{"formula": "Sr2Ag2SeSF2", "sg": "P4/nmm", "xc": "r2SCAN+rVV10", "bulk elastic modulus [GPa]": 65}
{"formula": "KNi9Ge4", "sg": "I4/mcm", "xc": "DFT-r2SCAN", "shear modulus μ [GPa]": 51, "Young's modulus E [GPa]": 138}